With LDA on r2SCAN+rVV10 geometries, we obtain for a free-standing (001) film of 6 cation layers cut from polar orthorhombic (Pca21) HfO2 (polar axis c, with 1 × (O replaced by NH) on each face per 26 Å² cell, faces named by its polarization as cut) (remark: not checked against measurements; the film left that phase as it relaxed, and what it became depends on the search; rough, as the bare film leaves this phase) an energy change from the bare film (per O replaced by NH, taking up NH3 and giving off H2O, negative if favorable) of 1.069 eV.
Calculations on a free-standing ZrO2 slab (parent phase: polar orthorhombic Pca21, orientation: (001), cation layers: 8) (polarization along c, 1 F⁻ adsorbed on the positive surface and 1 O replaced by F on the negative surface per 27 Å² cell) with one-shot HSE06 on r2SCAN+rVV10 orbitals and geometries (remark: not checked against measurements; rough, as the bare film leaves this phase) yield an energy change from the bare film (per pair of charges put on the faces, taking up HF and giving off H2O, negative if favorable) of -1.278 eV.